Simulation summary

At the transition-state theory on HSE06-D3(BJ)//r2SCAN+rVV10 level, tricarbonyl(trimethylenemethane)ruthenium adsorbed on a full inhibitor layer of 3-hexyne (bound by hexyne + H* → C6H11*; 2.7 per nm²) on amorphous TiO₂ with 4.1 OH per 100 Å² of surface (1.46 nm² cell, gas at 10 Pa) (remark: not checked against measurements; one patch of a glass that a learned potential made; with estimated vibrations) shows a base-10 logarithm of the equilibrium fractional coverage of the intact adsorbate at 250 °C, without reactions of -9.6.
At the r2SCAN+rVV10//rev-vdW-DF2 level, Al(CH₃CH(CH₂)CH₃)2(MeC(NMe)2)* dissociation to Al(CH₃CH(CH₂)CH₃)(MeC(NMe)2)* + CH₃CH(CH₂)CH₃* on Al/Co-terminated CoAl(110) (Me-amd: N,N'-dimethylacetamidinate) (remark: the same calculation in rev-vdW-DF2 missed its lab check; the saddle has no imaginary mode on a rigid slab; the slab's lower magnetic state isn't used) shows a transition-state level on the energy profile, with the gas-phase reactant as zero of -2.08 eV.
According to r²SCAN, an O atom (bonded to 2 Ga and 1 Zn; 3.58 Å from the defect) at interstitial H (charge -1; as a hydroxyl; nearest metals Ga at 2.4 Å, Zn at 2.5 Å, Zn at 2.5 Å, Zn at 2.7 Å and Ga at 2.7 Å) in amorphous In-Ga-Zn-O (In:Ga:Zn = 1:3:2) (remark: such values missed their lab check; a learned potential made the glass; metals trap two of the electrons, and in HSE06 such forms are almost never as stable as charge +1; includes a lasting rearrangement of the glass) has a ¹⁷O quadrupolar coupling constant C_Q of 5.01 MHz and a quadrupolar asymmetry parameter η_Q of 0.45.
At the HISS level, interstitial H near the interface of amorphous HfO2 on amorphous InGaZn4O7 (4.7 Å into the amorphous HfO2 from interface 1, bonded to 1 O at charge +1, bonded to 3 Hf at charge -1) (remark: one site in one model; one charge is only metastable; the same calculation in HSE06 missed its lab check) shows a +1/0 CTL referenced to the VBM of amorphous InGaZn₄O₇ of 7.54 eV and a +1/-1 CTL referenced to the VBM of amorphous InGaZn₄O₇ of 4.62 eV.